Simulation summary

r2SCAN-L run on TaW2MoSe8 in P-6m2, neutral Se monovacancy (V_{Se}) (site 2 of 4), 36-atom cell finished: average DOS within approximately ±0.4 eV of the Fermi level = 0.229 states/eV per atom
r²SCAN run on Cr2MoVN4 in P-6m2 finished: average DOS within approximately ±0.4 eV of the Fermi level = 0.478 states/eV per atom
r2SCAN-L run on WSn3S5Se3 in Cm, neutral W self-interstitial (W_{i}), 24-atom cell finished: average DOS within approximately ±0.4 eV of the Fermi level = 0.317 states/eV per atom
DFT-LDA run on LaAl2Si2 in I4/mmm, neutral La vacancy, 45-atom cell finished: average DOS within approximately ±0.4 eV of the Fermi level = 0.451 states/eV per atom